Computed values

Within r2SCAN meta-GGA, tetragonal Zn2TiO4 is found to have a calculated band-gap energy of 2.79 eV. In experiments on Zn2TiO4 (cubic inverse spinel, Fd-3m), the optical gap is 3.56 eV (direct Tauc plot, phase assigned within multiphase powder, diffuse reflectance Tauc plot).
Within GW (G0W0 from r2SCAN), Ca3C3Cl2 in Cmcm is found to have a calculated band-gap energy of 2.75 eV.
MgHg2Cd2Te5 in I-4m2 was studied in HSE06 hybrid DFT, where its calculated band-gap energy equals 0.99 eV.
Within r2SCAN meta-GGA, Ca3La2Zn4Te3 in P-3m1 is found to have a calculated band-gap energy of 0.00 eV.
Within r2SCAN+rVV10, Mg2Sb in P-3m1 is found to have a calculated band-gap energy of 0.10 eV.
As5Te7I in Cm was studied in HSE06 hybrid DFT, where its calculated band-gap energy equals 0.58 eV.
Within r2SCAN+rVV10, Li3BaCd2P3 in R3m is found to have a calculated band-gap energy of 1.17 eV.
Within G0W0 with spin-orbit coupling, NaSbP2Se6 in R3 is found to have a calculated band-gap energy of 2.12 eV.
NbSCl2 in C2 was studied in HSE06 hybrid DFT, where its calculated band-gap energy equals 1.64 eV.
La2O2Te in I4/mmm was studied in an optimally tuned hybrid with spin-orbit coupling, where its calculated band-gap energy equals 3.07 eV.
SrMn2Sb2 in P-3m1 was studied in HSE06 hybrid DFT, where its calculated band-gap energy equals 0.91 eV.
Within HSE06 hybrid DFT, CaGaAlO4 in P1 is found to have a calculated band-gap energy of 5.35 eV.
Within r2SCAN meta-GGA, Mg2PtAl in P63/mmc is found to have a calculated band-gap energy of 0.00 eV.
CaAcN2H in R3m was studied in r2SCAN+rVV10, where its calculated band-gap energy equals 1.84 eV.
Within r2SCAN+rVV10, KTh2Se6 in Immm is found to have a calculated band-gap energy of 0.00 eV.
LiPbSb in F-43m was studied in r2SCAN meta-GGA, where its calculated band-gap energy equals 0.50 eV.